Simulation summary

With HSE06 on r²SCAN+rVV10 geometries, we obtain for an unsupported (001) nanosheet comprising 6 cationic layers of orthorhombic Pca21-Hf₀.₅Zr₀.₅O₂ (c is the polar axis, cation planes alternate between Hf and Zr, top and bottom surfaces each gain 2 HCl per cell (26 Å²), face names follow the as-cut polarization) (remark: not checked against measurements; the film left that phase as it relaxed, and what it became depends on the search) a slab energy in excess of the bulk crystal and free HCl at 0 K, divided by the total area of both surfaces of -0.071 J/m² and an energy measured from the monoclinic (P21/c) bulk and a reservoir of free HCl at 0 K of 47.6 meV per cation.
With transition-state theory on r²SCAN+rVV10, we obtain for the reaction Ti(NMe2)4 → C8H23N4Ti* + H* (by C-H scission; Ti(NMe2)4 = tetrakis(dimethylamido)titanium) on clean W(110) (cell footprint 1.13 nm², gas pressure set to 10 Pa) (remark: this method missed its lab check on sticking probabilities) a log10 of the net rate per site in s⁻¹ at 150 °C, for this reaction in the absence of competing ones of 4.2, a log10 of the net rate per site in s⁻¹ at 250 °C, for this reaction in the absence of competing ones of 4.2, a log10 of the net rate per site in s⁻¹ at 350 °C, for this reaction in the absence of competing ones of 4.1 and a log10 of the net rate per site in s⁻¹ at 450 °C, for this reaction in the absence of competing ones of 4.1.
Calculations on the gas-phase ligand exchange Pt(CH3)3Cp + AlH3 → PtH(CH3)2Cp + AlH2(CH3) with transition-state theory with Eckart tunneling on PBE0-D3(BJ)//ωB97X-D3(BJ) (remark: not checked against measurements) yield a log10 of the high-pressure-limit rate constant (cm³ molecule⁻¹ s⁻¹) at 100 °C of -19.4, a log10 of the high-pressure-limit rate constant (cm³ molecule⁻¹ s⁻¹) at 200 °C of -18.4, a log10 of the high-pressure-limit rate constant (cm³ molecule⁻¹ s⁻¹) at 300 °C of -17.8 and a log10 of the high-pressure-limit rate constant (cm³ molecule⁻¹ s⁻¹) at 400 °C of -17.2.
With optB88-vdW on rev-vdW-DF2 geometries, we obtain for an ordered monolayer of the alkyne C14H26 (R-C≡CH → RCC* + ½ H2, R = dodecyl) on clean Ru(0001) (areal density 4.54 nm⁻², 2-molecule supercell) (remark: not checked against measurements; noisy by about 0.05 eV) a work function of the surface without the monolayer of 5.32 eV.
Calculations on In on Ag's site at the top of the slip by 1/6[11-2] on (111) in Ag [Fm-3m] with r²SCAN yield a Bader charge on In at the site closest to the fault plane of 0.45 e, a nearest-neighbour distance of In at the site closest to the fault plane of 2.863 angstrom, a Bader charge on In in the bulk-like region far from the fault of 0.46 e, a d_NN(In) far from the fault of 2.924 angstrom and a relaxation volume far from the fault of 4.2 Å³.
With r²SCAN, we obtain for an In atom (bonded to 5 O; 2.80 Å from the defect) at interstitial H (charge -1; as a hydroxyl; nearest metals Zn at 2.5 Å, In at 2.7 Å, In at 2.8 Å, Ga at 2.9 Å and Zn at 2.9 Å) in amorphous InGaZnO_x (In/Ga/Zn molar ratio 2/2/1) (remark: such values missed their lab check, which had only other elements; a learned potential made the glass; it may ionize in a larger cell; metals trap two of the electrons, and in HSE06 such forms are almost never as stable as charge +1; includes a lasting rearrangement of the glass) a QCC C_Q for In-115 of 198 MHz and an electric field gradient asymmetry parameter of 0.89.
Calculations on a phosphorus–oxygen defect pair (P(Si)–Oᵢ) in quartz (silicon(IV) oxide) [#154] (ground-state structure at each charge state q) with r²SCAN (remark: not checked against measurements) yield a lowest eigenvalue of the elastic dipole tensor in charge state +1, with the Fermi level at the VBM (positive for lattice expansion) of -3.3 eV, an intermediate principal value of the elastic dipole tensor (positive = expansive) for charge state +1, Fermi level at the VBM of -1.3 eV and a maximum principal elastic dipole, charge +1, E_F − E_VBM = 0 (positive for expansion) of 10.4 eV.
With r²SCAN, we obtain for an O atom (bonded to 3 In and 1 Ga; 2.85 Å from the defect) at an O vacancy holding two H (charge +2; as one H on metal and a hydroxyl; the missing O was bonded to 1 In and 2 Ga; nearest metals Ga at 1.6 Å, In at 2.1 Å, Ga at 2.7 Å, Ga at 3.0 Å and In at 3.2 Å) in amorphous In-Ga oxide (In:Ga = 1:1) (remark: not checked against measurements; a learned potential made the glass; without the cell's charged background, about 0.2 eV higher per unit of positive charge; with the core hole its sign may differ) an O 1s binding energy shift without final-state effects, relative to the O average in the defect-free film of 0.50 eV and an initial-state O 1s core-level binding energy shift relative to the same atom in the defect-free structure of 0.11 eV.
With HSE, we obtain for polar orthorhombic (Pca21) HfO2 with Zr on 50% of the cation sites, with the dopants filling adjacent cation planes in turn, normal to the polar phase's a axis (stress-free, Hf16Zr16O64 cell, single domain, axis 1 the long one and 3 along the polarization as counted from fluorite) (remark: not checked against measurements) a C11 of 370 GPa, a C22 of 415 GPa, a C33 of 406 GPa, a C23 of 132 GPa, a C13 of 105 GPa and a C12 of 141 GPa.
With ωB97X-D3(BJ), we obtain for the reactant complex of the gas-phase ligand exchange RuF5 + SiH2Cl2 → RuHF4 + SiHCl2F (quartet) an entropy minus the summed entropies of the isolated reactants, all at 1 bar and 298 K of -158.6 J/(mol K), a ruthenium–chlorine interatomic distance for the additional bond joining the reactants of 2.48 angstrom, a Ru-Cl Mayer bond order (extra bond between the reactants) of 0.55, a total Hirshfeld charge of the reactant 1 fragment of -0.22 e and a summed atomic spin populations Σρ_spin of the reactant 1 fragment of 3.00.
With RPBE on rescaled r²SCAN geometries, we obtain for a suspended (111)-oriented film, 1.24 nm in thickness, of titanium disilicide [#70] (a < b < c setting, 20 atomic planes, Si-terminated top and bottom, as-cut spacing of 0.28 Å to the next Si plane, 300 K, I ∥ [10-1]) (remark: not checked against measurements; partly reconstructed from the ideal cut) a ballistic conductance per unit width of 6.12 G₀/nm, a Sharvin conductance per unit area of 0.378 ×10¹⁵ S/m², a conductance per unit cross section relative to bulk in the ballistic limit of 0.657 and a conductivity ratio σ/σ_bulk assuming equal, constant relaxation times of 0.337.
With harmonic transition-state theory on r²SCAN+rVV10//rev-vdW-DF2, we obtain for the reaction SiBr3I* → SiBr2I* + Br* on Si-terminated tetragonal MoSi2(112) (remark: the same calculation in rev-vdW-DF2 missed its lab check on barriers) a log₁₀(k_−1/s⁻¹), reverse step, per site with θ = 1 for each reacting adsorbate, T = 300 °C of -1.6 and a log10 of the reactive sticking probability at 300 °C of 0.0.
Calculations on an O atom (bonded to 1 In, 2 Ga and 1 Zn at 1.95 to 2.23 Å) in InGaZnO₄ quenched into the amorphous state at 270 K ps⁻¹ (defect-free, melt-quenched sample 4) with HSE06 on r²SCAN geometries (remark: such values missed their lab check; a learned potential made the glass) yield a NQCC C_Q for ¹⁷O of -1.46 MHz.
With r²SCAN+rVV10, we obtain for a gain peak (mostly the C-H stretch of CH bonded to two C) in the infrared difference spectrum (after less before, reacting groups only, field normal to the surface, 20 cm-1 line width) of the step O-H* + Hf(MeCp)2Me(OMe) → O-Hf(MeCp)2(OMe)* + CH4 on OH-terminated α-Al₂O₃(0001) with 15.3 bridging OH nm⁻² (1.4 nm² supercell) (remark: such values missed their lab check in r2SCAN+rVV10; the product may have lower forms) a vibrational frequency in the harmonic approximation of 3180 1/cm.
With r²SCAN+rVV10, we obtain for an unsupported (101) nanosheet comprising 8 cationic layers of orthorhombic Pca21-ZrO₂ (polar axis: c, supercell: 1×2, negative-to-positive face transfer: 1 O²⁻ per 74 Å²) (remark: not checked against measurements) a mid-film polar off-centering as a proportion of bulk, measured along the bulk off-centering direction of 114 %, a magnitude of the lateral cation–anion polar displacement at the film's mid-thickness of 0.234 angstrom and a cation off-centring towards the positive face, measured relative to the anions at the film centre of 0.233 angstrom.
Calculations on a-In-Ga-Zn-O (In:Ga:Zn = 4:2:3) containing an H_i defect (N = 168 atoms, sample 4) with HISS (remark: a learned potential made the glass; the activation energy is too high, to judge by measurements) yield a long-range migration barrier from the lowest-energy site, charge state +1 of 1.90 eV.
With HSE06-D3(BJ)//r²SCAN+rVV10, we obtain for the reaction Si2H6(g) → SiH3* + SiH3* (dissociative adsorption; the two halves go to the two atoms of one dimer) at whichever two nearby dimer atoms give the lowest path (bare Si and bare Si) on clean Ge(001)-2×1 whose outermost atomic layer is Si (surface cell area 2.56 nm²) (remark: not checked against measurements) an adsorption energy of the reactant before it reacts (negative values mean binding) of -0.79 eV and an overall reaction energy, from the separated reactants to the product of -2.73 eV.
With scalar-relativistic PBE0, we obtain for an isolated pair of neutral Sc and Bi atoms (lowest electronic state found, relative to the separate atoms) (remark: not checked against measurements; lacks spin-orbit coupling, which matters here) an energy relative to the separated atoms at R = 1.8 Å of 8.291 eV, an energy relative to the separated atoms at R = 2 Å of 2.401 eV, an energy relative to the separated atoms at R = 2.2 Å of -0.366 eV and an energy relative to the separated atoms at R = 2.4 Å of -1.401 eV.
Calculations on the reaction Si-H* + RuCp2 → Si-Ru(C5H5)* + CpH (ligand exchange on a hydrogen-ended surface) on Si(100)-(2×1), with one H on each dimer atom (1.18 nm² cell) with r²SCAN+rVV10 yield a formed Ru-Si bond length in the final state (FS) of 2.40 angstrom.
Calculations on the ionizing collision of an electron with a free InCl₂(NH₃) molecule producing InCl(NH₃) + Cl⁺ + 2e with r²SCAN-D4//ωB97X-D3(BJ) (remark: not checked against measurements) yield a 0 K thermochemical limit for the reaction of 15.52 eV.
Calculations on substitutional Mg on Al sites at the (112)[1-10] symmetric tilt grain boundary of θ-phase CuAl₂ (one impurity atom per 0.83 nm²) with RPBE (remark: not checked against measurements; the fracture surfaces are metastable) yield a Rice-Wang change in work of separation per solute atom, solute at its most stable site on either fracture surface (negative if embrittling) of -0.08 eV.
With HSE, we obtain for a boron substitutional on hafnium in monoclinic hafnium(IV) oxide (0 charge state, S = 1/2, symmetry close to C1) a total boron spin population of 0.00 electrons, a total hafnium spin population of -0.03 electrons and a total oxygen spin population of 1.03 electrons.
With r²SCAN-D4//ωB97X-D3(BJ), we obtain for O⁻ formation from gaseous LaOBr by electron-induced ion-pair dissociation, leaving LaBr⁺ (remark: not checked against measurements) a 0 K thermochemical limit for the reaction of 11.90 eV.
With HSE06 + transition-state theory with a kT/h prefactor, we obtain for a regular arsenic-arsenic bond near the interface of Al₂O₃ with the arsenic-terminated (001) face of In₀.₅Ga₀.₅As (1.2 Å into the In0.5Ga0.5As from interface 1, the upper As-terminated (001) face of In0.5Ga0.5As against Al2O3, total charge 0, reaction: among the atoms of As-As + H2, a step that breaks As-As and H-H and forms As-H and As-H) (remark: one path at one site in one model; a more direct path may be much lower; not checked against measurements) a log10 of the ZPE-corrected forward rate constant in s⁻¹ at 125 °C of 0.3, a log10 of the ZPE-corrected forward rate constant in s⁻¹ at 400 °C of 5.7, a log10 k_r (s⁻¹, ZPE-corrected, T = 125 °C) of 4.9 and a log10 k_r (s⁻¹, ZPE-corrected, T = 400 °C) of 8.4.
Calculations on MoCl5 adsorbed on a full inhibitor layer of butylamine (bound by BuNH2 → C4H10N* + ½ H2; 5.9 per nm²) on clean Mo(110) (1.54 nm² surface unit cell) with transition-state theory on optB88-vdW//r²SCAN+rVV10 (remark: not checked against measurements; each molecule is taken to wait as the bound ion; it binds more strongly between the inhibitors; the adsorbed precursor is ionized, so this holds only at about one per cell; with estimated vibrations) yield an E_a(molecular desorption, 400 °C) in the Arrhenius rate law of 1.41 eV, a log10 of the first-order rate constant for molecular desorption in s⁻¹ at 250 °C of 3.2, a log10 of the first-order rate constant for molecular desorption in s⁻¹ at 400 °C of 6.3 and a log10 of the first-order rate constant for molecular desorption in s⁻¹ at 550 °C of 8.2.
With HSE, we obtain for interstitial O in cristobalite-like GeSe2 [I-42d] (with the pure elements as reservoirs) (remark: a lower state may be missing; not checked against measurements) a formation energy in the +2 charge state with the Fermi level at the valence band maximum of -1.38 eV and a formation energy in the -2 charge state with the Fermi level at the valence band maximum of 3.61 eV.
Calculations on an arsenic substitutional on tantalum in ferroelectric lithium metatantalate with HSE (remark: a further charge may be stable) yield a maximum stable charge state, q_max of 1 e and a lowest stable net charge of -2 e.
Calculations on S on Si's site in 4H-SiC [P63mc] (in its lowest form at each charge) with DD-r²SCAN (remark: the same atoms are lower as another defect; not checked against measurements) yield a lowest eigenvalue of the elastic dipole tensor in charge state +1, with the Fermi level at the VBM (positive for lattice expansion) of -5.5 eV, an intermediate principal value of the elastic dipole tensor (positive = expansive) for charge state +1, Fermi level at the VBM of 0.6 eV and a maximum principal elastic dipole, charge +1, E_F − E_VBM = 0 (positive for expansion) of 13.0 eV.
Calculations on the gas-phase ion-pair formation e⁻ + nHexNH2 → CH3CH2CH2CH2CH2⁻ + CH2NH2⁺ + e⁻ (parent molecule: hexylamine) with B2GP-PLYP-D3(BJ)//ωB97X-D3(BJ) (remark: not checked against measurements) yield a 0 K thermochemical limit for the reaction of 9.72 eV.
Calculations on an ordered monolayer of the alkyne C14H26 (R-C≡CH → RCC* + ½ H2, R = dodecyl) on bare (100) surface of TiN (areal density 3.2 nm⁻², 2-molecule supercell) with r²SCAN+rVV10 on rev-vdW-DF2 geometries (remark: this kind of calculation missed its lab check; such changes were mostly too negative) yield a ΔΦ of 0.87 eV.
With r²SCAN+rVV10, we obtain for P21/c HfO₂ with 6.25% of the cations replaced by Si and 6.25% by Ce (0 GPa, Hf₂₈Si₂Ce₂O₆₄ quasirandom supercell, single configuration) a ⟨ε^S⟩, static relative permittivity of 18.2, a lowest principal low-frequency permittivity at constant strain, electronic plus ionic of 15.7, a second-largest principal static permittivity at constant strain of 18.1 and a maximum principal static dielectric constant, strain-clamped of 20.7.
With harmonic transition-state theory on RPBE//rev-vdW-DF2, we obtain for the carbon-depositing step CHCH(C)O* → CHCHO* + C* on the (211) face of rhodium a base-10 logarithm of the forward reaction rate constant in s⁻¹ at 200 °C of 9.0, a base-10 logarithm of the forward reaction rate constant in s⁻¹ at 300 °C of 9.8, a base-10 logarithm of the forward reaction rate constant in s⁻¹ at 400 °C of 10.3 and a log₁₀(k_−1/s⁻¹), reverse step, per site with θ = 1 for each reacting adsorbate, T = 300 °C of -1.1.